cubic GeTe (Fm-3m)
functional: PET-MAD-S 1.6 (machine-learned potential)
remark: doubtful: it includes the strain energy of another functional's geometry
energy per atom referenced to the R3m structure: 27.50 meV/atom

Pt2Ta (Cmcm, No. 63)
functional: PET-OMat-S (machine-learned potential)
remark: doubtful
energy per atom referenced to the I4/mmm structure: 1.63 meV/atom

MgCaK2As2 (P-4m2, No. 115)
functional: GGA-PBEsol
average volume per atom: 29.2 Å3/atom

AlGa3BN5 (R3m, No. 160)
functional: PET-MAD-S 1.6 (machine-learned potential)
C44: 99.08 GPa
Poisson's ratio from the Hill-averaged bulk and shear moduli: 0.351
Vickers hardness (empirical model): 10.44 GPa

ordered In0.5Al0.5Ag3 (P-6m2, No. 187)
functional: r²SCAN
e-ph resistivity at 300 K (I ∥ ab): 7.617 μΩ cm
ρ_c (phonon-limited, 300 K): 5.780 μΩ cm
electron-phonon coupling parameter: 0.366
mean free path of electrons at 300 K: 15.08 nm

ZrSn3O8 (Pmmm)
functional: r2SCANh
calculated minimum direct band gap: 3.161 eV

AlZnBS4 (I-4, No. 82)
functional: HSE
remark: doubtful
harmonic mean of the directional hole effective masses: 1.154 m₀

Pb3MgSeTe3 (R3m, No. 160)
functional: GGA-PBEsol
remark: without LO-TO splitting
highest-frequency Γ mode without LO–TO splitting: 274 1/cm